DFT results

With r2SCAN meta-GGA, we obtain for the TlTiSbO6 (10-12) surface (space group P312) a surface energy γ of 1.03 J/m².
Calculations on the ordered Sn0.75Ge0.25O2 (001) surface (space group P2/m) with r2SCAN meta-GGA yield a surface energy γ of 1.44 J/m².
Calculations on the CaNi2As2 (102) surface (space group I4/mmm) (no spin) with r2SCAN meta-GGA yield a surface energy γ of 0.81 J/m².
Calculations on the low-temperature LaIr2Si2 (103) surface with DFT (PBEsol) yield a surface energy γ of 1.71 J/m².
Calculations on the Hf3Ta2Si3B (0001) surface (space group P63/mcm) with r2SCAN meta-GGA yield a surface energy γ of 2.65 J/m².
Calculations on the (010) surface of Sr2SiO4 (space group Pnma) with r2SCAN meta-GGA yield a surface energy γ of 0.98 J/m².
Calculations on the (01-12) surface of Li3Ti7Ir7Cu3Ga3Sb4 (space group R3) with r2SCAN meta-GGA (remark: may be polar) yield a surface energy γ of 1.71 J/m².
With r2SCAN meta-GGA, we obtain for the CoAl7O12 (0001) surface (space group R-3) (no spin) a surface energy γ of 2.02 J/m².